Simulation summary

The reaction MoF6 → MoF5* + F* at a full inhibitor layer of bis(dimethylamino)dimethylsilane (bound by SiMe2(NMe2)2 + H* → SiC4H12N* + C2H7N; 2.1 per nm²) on OH-terminated amorphous SiO2 (4.1 OH nm⁻²) (1.45 nm² cell) was studied in r2SCAN+rVV10 (remark: one patch of a glass that a learned potential made; the slab has a lower form), where its Bader charge of the reacting Si atom at the transition state equals 3.34 e, its Bader charge of the reacting O atom at the transition state equals -1.13 e, its Bader charge of the reacting Mo atom at the transition state equals 3.12 e and its Bader charge of the reacting F atom at the transition state equals -0.82 e.
Within r2SCAN+rVV10, the etch step (*N)2(*NH)SiF + H2O(g) → (*N)(*NH)SiF(OH) + *NH (H2O breaking the Si-N back bond (to *N)) on β-Si3N4(0001) with OH and NH coverages of 6.0 and 6.0 nm⁻² (1.50 nm² cell) (remark: the saddle covers only a later part of the step; the saddle may be that of another motion; the surface is metastable, as it has a lower form; charges from the smooth valence density) is found to have a Bader charge of the reacting Si atom at the transition state of 3.16 e, a Bader charge of the reacting N atom at the transition state of -2.01 e, a Bader charge of the reacting O atom at the transition state of -1.41 e and a Bader charge of the reacting H atom at the transition state of 0.48 e.